HSE06 predicts that the (10$\bar{1}$0) facet of Mn-Sn compound Mn$_3$Sn (P6$_3$/mmc) (13.9 Å slab) (remark: doubtful: it includes the strain energy of another functional's geometry) has a surface energy of 0.99 J/m².

HSE06 gives the (11$\bar{2}$0) facet of ordered K$_{1.5}$Na$_{1.5}$Bi (P3m1) (14.1 Å slab) a surface energy of 0.28 J/m².

optB88-vdW gives the (11$\bar{2}$0) facet of Al1 As2 B1 (R3m) (5.5 Å slab) (remark: doubtful: it includes the strain energy of another functional's geometry) a surface energy of 0.85 J/m².

GGA-PBEsol predicts that the (11$\bar{2}$0) facet of strontium niobium oxide SrNbO$_3$ (R$\bar{3}$c) (5.7 Å slab) has a surface energy of 1.33 J/m².

PET-OMat-S (machine-learned potential) predicts that the (10-10) surface of La3Pt2NiSn3 (P-62m) (6.6 Å film) has a surface energy of 0.90 J/m².

r²SCAN+SOC predicts that the (110) facet of La-Zn-In compound La$_2$ZnIn (P4/mmm) (13.3 Å slab) has a surface energy of 0.86 J/m².

HISS predicts that the (010) facet of Co-Cu-Al compound CoCu$_2$Al$_4$ (Cm) (4.1 Å slab) (remark: doubtful: it includes the strain energy of another functional's geometry) has a surface energy of 1.25 J/m².

HSE06 predicts that the (001) surface of ThCrS3 (Pnma) (8.8 Å film) (remark: not the ground state; doubtful: it includes the strain energy of another functional's geometry) has a surface energy of 0.57 J/m².

MACE-MPA-0 (machine-learned potential) predicts that the (11$\bar{2}$0) facet of NiAs-type TiS (8.0 Å slab) has a surface energy of 1.13 J/m².

GGA-PBEsol gives the (101) surface of Rh5Cu (P4/mmm) (10.4 Å film) a surface energy of 2.63 J/m².

r²SCAN+SOC gives the (100) surface of Zr3TiN4 (I4/mmm) (4.5 Å film) a surface energy of 1.53 J/m².

HSE06 gives the (11-20) surface of Ca2Cu2AsSb (P-6m2) (6.4 Å film) (remark: doubtful: it includes the strain energy of another functional's geometry) a surface energy of 0.95 J/m².